Simulation summary

[r2SCAN+rVV10] Al5Si4C4N5 (space group P3m1), (11-20) surface: electron affinity χ from a semilocal functional = 3.69 eV, ionization potential (semilocal DFT) = 4.50 eV
[DFT-r2SCAN] ErPd₃Ge₂ (space group C2/m): atomic volume = 17.3 Å³ per atom
[DFT-r2SCAN] Na₂AgAl₁₃Te₂₀ (space group P1), (11̄0) surface plane (remark: may be polar): surface energy = 0.23 J/m2
[r2SCAN+rVV10] Ca₃Bi₄Cr₂O₁₉ (space group R3̄): bulk modulus = 61 GPa
[DFT-HSE06] Sc₂TeS₂ (space group Immm): calculated band gap E_g = 1.61 eV
[DFT-r2SCAN] CsHf₂N₃ (space group Cmc2₁): atomic volume = 18.2 Å³ per atom
[DFT-r2SCAN] Hf2NbWC4 (space group P63/mmc): net magnetic moment μ = 0.00 μB per atom
[HSEsol] Ba₁₄Ag₁₃ZnSiSb₁₃ (space group P6̄): enthalpy of formation = -0.88 eV per atom
[DFT-r2SCAN] Fe4As5Se3 (space group P1): bulk modulus = 116 GPa
[HSE06+D3] Cs₄TaAsS₃ (space group P1): enthalpy of formation = -1.19 eV per atom
[r2SCAN+rVV10] PdGaOsAsTe₂ (space group P2₁/c): mass density = 9.48 g cm⁻³, cohesive energy (E_coh) = 4.31 eV per atom
[RPBE] Rh₂Pd₅Au₆Hg₂Cd₁₂ (space group C2/m), (001) surface plane (remark: relaxed again into space group P4/mmm): ΔE_O (RPBE) = 2.37 eV, OOH adsorption energy (RPBE) = 4.09 eV, relative adsorption energy E_ad(O) − E_ad(OOH) at the RPBE level = -1.72 eV
[RPBE] Pd₄Pt₁₁Hg₂Bi₁₂Te₂ (space group R3̄m), (0001) surface plane: ΔE_O (RPBE) = 2.34 eV, OOH adsorption energy (RPBE) = 4.10 eV, relative adsorption energy E_ad(O) − E_ad(OOH) at the RPBE level = -1.75 eV
[DFT-r2SCAN] LaBO₃ (space group R3̄c): net magnetic moment μ = 0.00 μB per atom
[r2SCAN+rVV10] Ba₂Ag₃C₈ (space group R3̄m): net magnetic moment μ = 0.00 μB per atom
[DFT-PBEsol] SrMgCdP₂ (space group P2₁/m): atomic volume = 22.9 Å³ per atom
[r2SCAN+rVV10] (N2O)(PF5)7 (space group P3m1): enthalpy of formation = -2.63 eV per atom
[r2SCAN+rVV10] ZrVBi (space group I4/mmm): mass density = 9.02 g cm⁻³, E_compound − E_competing phases = 116 meV/atom, cohesive energy (E_coh) = 4.71 eV per atom, Fermi-level density of states = 0.62 per eV per atom
[DFT-r2SCAN] Sm₅Pt₂In (space group I4/mcm): bulk modulus = 60 GPa
[DFT-HSE06] Cs₂CaHgF₆ (space group Fm3̄m): calculated band gap E_g = 5.48 eV
[DFT-r2SCAN] Mo₄Cr₄Re₄Si₂₃ (space group C2), (261) surface plane, spin-restricted (remark: may be polar): surface energy = 2.11 J/m2
[DFT-r2SCAN] HfNi₂Zn₃ (space group P6/mmm): enthalpy of formation = -0.32 eV per atom
[DFT-r2SCAN] AuHg (space group Pm-3m): enthalpy of formation = 0.11 eV per atom
[r2SCAN+U] SrBi₂O₄ (space group C2/c), (101̄) surface plane: surface energy = 0.26 J/m2